Computed values

## monoclinic ZnSb2 (zinc antimonide) [P2_1/c], (001) facet, 4.3 Å thick film
BEEF-vdW results
remark: doubtful: it includes the strain energy of another functional's geometry
surface energy: 0.38 J/m²

## LaFeIrSi2 [I-4m2], (100) surface, 6.1 Å film
r2SCAN results
surface energy: 1.65 J/m²

## (010)-oriented orthorhombic ordered AgTe0.5SSe0.5 surface [Cmc2_1], 8.4 Å thick film
PBEsol results
surface energy: 0.11 J/m²

## tetragonal Cs4TlCl5 (cesium thallium chloride) [I4], (110) facet, 7.6 Å thick film
r2SCAN results
surface energy: 0.18 J/m²